DFT results

| formula | symmetry | case | theory | remark | log10 of the vacancy-to-host-atom ratio at which half of the iodine is trapped at 100 °C | log10 of the vacancy-to-host-atom ratio at which half of the iodine is trapped at 400 °C | log10 of the vacancy-to-host-atom ratio at which half of the iodine is trapped at 800 °C |
|---|---|---|---|---|---|---|---|
| RuSi | Pm-3m | I at a vacancy trap on the Si sublattice | PBEsol on rescaled r²SCAN geometries | not checked against measurements; the small cell strains the interstitial, raising its energy | -89.9 | -49.3 | -30.5 |